DFT results

monoclinic ordered Ge0.25Si0.75 in P2_1/m, #11, at a pressure of 1.5 GPa / r2SCAN / cell volume per atom: 20 A^3/atom
tetragonal GeSi11 in P-4m2, #115, +3.6% equibiaxial strain in (001) / GFN1-xTB (tight binding) / cell volume per atom: 23 A^3/atom